First-principles data

| Formula | Space group | Functional | Result | experimental value |
|---|---|---|---|---|
| AlCuLi | P-62m | r2SCAN | density 4.06 g/cm³; energy above competing phases 73 meV/atom; cohesive energy 3.19 eV/atom; states at Fermi level 0.26 per eV per atom | - |
| CsIBr2 | R-3m | rev-vdW-DF2 | density 4.50 g/cm³; energy above competing phases -40 meV/atom | CsIBr2 (Pnma): density = 4.25 g/cm³ (298 K) |
| CuAgBr2 | P-4m2 | r2SCAN | calculated band gap 0.75 eV | - |
| Pt2GaAl3 | P-4m2 | r2SCAN+rVV10 | formation energy -0.85 eV per atom | - |
| Y2Br3 | C2/m | r2SCAN+rVV10 | lowest optical vibration at Γ 64 cm⁻¹; highest vibration at Γ, with the longitudinal shift 211 cm⁻¹ | - |
| AlBePdCo | P4mm | r2SCAN | formation energy -0.54 eV per atom | - |
| Lu2LiS3 | Immm | r2SCAN | magnetic moment 0.00 μB per atom | - |
| ScOF | Pmmn | HSE06 | calculated band gap 6.50 eV | - |
| KNaAg2Cl4 | Cmmm | r2SCAN | magnetic moment 0.00 μB per atom | - |
| β-V2O5 | - | r2SCAN+rVV10 | formation energy -2.49 eV per atom | V2O5 (Pmmn): formation enthalpy = -1559 kJ/mol (298 K) |
| TiGeTe | P4/nmm | PBEsol | volume 18.8 Å³ per atom | - |
| LaRa2I2Br5 | P21/m | HSE06 | calculated least direct gap 4.35 eV | - |
| ZrTlN2 | P63/mmc | r2SCAN, from the Fermi surface | mean plasma frequency 3.94 eV | - |
| PtTh2Ge2 | P63mc | r2SCAN | magnetic moment 0.00 μB per atom | - |
| Ag4SrSb2 | R-3m | HSE06 | calculated band gap 0.00 eV | - |
| Zr2Nb2MoAl | Cmcm | r2SCAN | formation energy -0.20 eV per atom | - |